Simulation summary

MnFe4PdNi4 (P4mm, #99) was studied in PBEsol, where its DOS near EF (about ±0.4 eV) equals 0.941 states/eV per atom, its spin polarisation near the Fermi level equals -23.98 % and its maximum site-projected spin moment equals 3.054 Bohr magnetons.